{"formula": "BeZnS2", "sg": "R3m", "case": "biaxial ε_∥ = -1.6%, (0001) plane", "xc": "r2SCAN-L", "volume [Å³/atom]": 16.5}
{"formula": "ordered Cd0.5Hg0.5Se0.25S0.75", "sg": "C2", "xc": "GGA-PBEsol", "volume [Å³/atom]": 25.8}